a single Ru adatom on Cu(111) with Ga in a quarter of its top layer | r2SCAN+rVV10 (remark: the added element's arrangement is assumed) | shortest interatomic distance to Cu at the top of the lowest hopping barrier 2.37 angstrom | transition-state height above the clean surface's topmost atom, for the lowest-barrier hop 1.68 angstrom | Bader charge at the saddle point for the most favorable hop -0.04 e | abs(μ_spin) on the adatom (Hirshfeld, easiest-hop saddle) 2.18 μ_B